Within r²SCAN0, a neutral H interstitial in Ti2VO6 [P42/mnm] (36-atom cell) is found to have a calculated E_LUMO − E_HOMO of 0.810 eV, a net spin magnetisation per cell of 5 μ_B and a maximum atom-resolved spin moment of 1.020 μ_B.
Within r²SCAN+D3(BJ)-ATM, the point defect Bi_Li⁰ in lithium ruthenium bismuth oxide (LiRuBi₂O₆) [No. 14] (40-atom cell) (remark: not the ground state) is found to have a calculated E_LUMO − E_HOMO of 0.000 eV.
Within hybrid DFT (HSE06), Ir substituting for Ni in BaCo3NiO8 [R-3m] (1 in 4) (remark: doubtful) is found to have a calculated E_LUMO − E_HOMO of 0.814 eV.
The point defect Seᵢ⁰ in Ti₃ZrC₂Se₂ [No. 156] (32-atom cell) was studied in r²SCAN+D3(BJ), where its calculated E_LUMO − E_HOMO equals 0.000 eV.
Within DFT (PBEsol), Sn₃Ge₄SeTe₆ [No. 8] is found to have a calculated E_LUMO − E_HOMO of 0.118 eV.
Within r²SCAN+rVV10, a neutral Sb interstitial in Bi2InSb3Te9 [P3m1] (45-atom cell) (remark: doubtful: a label or description may not fit the structure that was computed) is found to have a calculated E_LUMO − E_HOMO of 0.000 eV.
Within LAK, Hg₃Cd₂STe₄ [No. 8] is found to have a calculated E_LUMO − E_HOMO of 0.000 eV.
K at the Rb position in AuRbTe [P63/mmc] (on 1 of 8 sublattice sites) was studied in HSE03, where its calculated E_LUMO − E_HOMO equals 0.000 eV.